First-principles data

HSE06 on r2SCAN geometries predicts that an In atom (with a share of the trapped electrons; neighbours O at 2.13, 2.18, 2.24 and 2.26 Å; nearest metal In at 2.81 Å; 3.74 Å from the defect) at interstitial H (charge -1; as a hydroxyl; nearest metals Zn at 2.3 Å, In at 2.5 Å, In at 2.6 Å, In at 3.0 Å and Ga at 3.5 Å) in low-density non-crystalline InGaZnO₄ (mass density 5.53 g/cm³) (remark: such values missed their lab check, which had only other elements; a learned potential made the glass; metals trap two of the electrons, and in HSE06 such forms are almost never as stable as charge +1; includes a lasting rearrangement of the glass; the sign means little, as η is near 1) has a quadrupole coupling C_Q of ¹¹⁵In of 204 MHz and a field-gradient asymmetry η of 1.
r²SCAN gives an In atom (bonded to 4 O; to 5 O without the defect; 2.63 Å from the defect) at an O vacancy holding one H (charge +1; as H on metal; the missing O was bonded to 3 In and 1 Zn; nearest metals Zn at 1.9 Å, In at 2.2 Å, In at 2.3 Å, In at 2.7 Å and Zn at 3.6 Å) in a-In–Ga–Zn–O with cation ratio In:Ga:Zn = 1:1:2 (remark: such values missed their lab check, which had only other elements; a learned potential made the glass; includes a lasting rearrangement of the glass) a quadrupole coupling C_Q of ¹¹⁵In of -354 MHz and a field-gradient asymmetry η of 0.77.
r2SCAN with semicore states gives an In atom (bonded to 6 O at 2.05 to 2.28 Å) in amorphous In-Ga-Zn oxide (In:Ga:Zn = 10:1:1) (defect-free, quenched sample 3) (remark: such values missed their lab check, which had only other elements; a learned potential made the glass) a quadrupole coupling C_Q of ¹¹⁵In of -268 MHz.
HSE06 on r2SCAN geometries predicts that an In atom (bonded to 6 O; to 5 O without the defect; 2.87 Å from the defect) at interstitial H (charge -1; as a hydroxyl; nearest metals In at 2.7 Å, In at 2.9 Å, In at 2.9 Å, In at 3.0 Å and In at 3.2 Å) in amorphous In2O3 (remark: such values missed their lab check, which had only other elements; a learned potential made the glass; the structure isn't a minimum in HSE06; it may ionize in a larger cell; metals trap two of the electrons, and in HSE06 such forms are almost never as stable as charge +1; includes a lasting rearrangement of the glass; the sign means little, as η is near 1) has a quadrupole coupling C_Q of ¹¹⁵In of 115 MHz.